Simulation summary

1. O at a (112̄3)[11̄00] STGB in hcp Ru, with 1.21 solute atoms per square nanometre: PBEsol (remark: the same calculation in r2SCAN missed its lab check) segregation energy from its most stable site in bulk Ru (negative if bound) (most stable site) -1.86 eV